Calculated properties

crystal; system; functional; remark; stable charge state at the a-In₃GaZn₂O₈ VBM [e]; charge state of lowest formation energy at the conduction band minimum of amorphous In₃GaZn₂O₈ [e]
defect complex of an oxygen vacancy and an added nitrogen atom near the a-Al₂O₃/a-In₃GaZn₂O₈ heterointerface; 5.2 Å into the amorphous Al2O3 from interface 1; r2SCAN; "one site in one model; shallow levels aren't counted"; 1; 0.00
extra O atom at an interstitial site near the amorphous HfO₂/amorphous In₃GaZn₂O₈ interface; 0.4 Å into the amorphous In3GaZn2O8 from interface 1, bonded to 1 Hf + 1 O + 2 Zn at charge 0, bonded to 2 In + 2 Zn at charge -2; TASK; "one site in one model; shallow levels aren't counted"; 0.00; -2